DFT results

CuSnF5 [No. 15] / r²SCAN / total magnetic moment per atom: 0.00 Bohr magnetons per atom
V3FePd12 [No. 123] / r²SCAN / total magnetic moment per atom: 0.37 Bohr magnetons per atom
Sr2Ag2NpS5 [C2/m] / r²SCAN / total magnetic moment per atom: 0.00 Bohr magnetons per atom
MnTaS4 [Pmn21] / r²SCAN+rVV10 / total magnetic moment per atom: 0.50 Bohr magnetons per atom
NaPuMoO4(SO4) [No. 82] / r²SCAN+U / total magnetic moment per atom: 0.42 Bohr magnetons per atom
HfZrCu2 [No. 123] / r²SCAN / total magnetic moment per atom: 0.37 Bohr magnetons per atom
La4IrAu2 [C2/m] / r²SCAN / total magnetic moment per atom: 0.11 Bohr magnetons per atom
Fe6Ge2P [No. 189] / r²SCAN / total magnetic moment per atom: 1.41 Bohr magnetons per atom